First-principles data

crystal & space group & case & theory & average DOS within approximately ±0.4 eV of the Fermi level [states/eV per atom] & DOS spin polarization near EF [%] & net μ_spin per cell [μ_B] & largest single-site spin moment (m_max) [μ_B] \\
\hline
NiAs-type AlP & P6_3/mmc & Mn-for-Al substitution (MnAl), 1 in 18 & DFT-r2SCAN & 0.141 & 40.91 & 3.529 & 3.586 \\